Calculated properties

Sb2AsS2 [C2/m], Nb substituting for Sb (3-fold site), 1 in 12 by rVV10 -> substitution energy 0.90 eV
Zn3Ga5 [R-3m, No. 166], point defect Cd_Zn, substituted fraction x = 1/12 by BEEF-vdW (remark: doubtful: it includes the strain energy of another functional's geometry) -> substitution energy 0.14 eV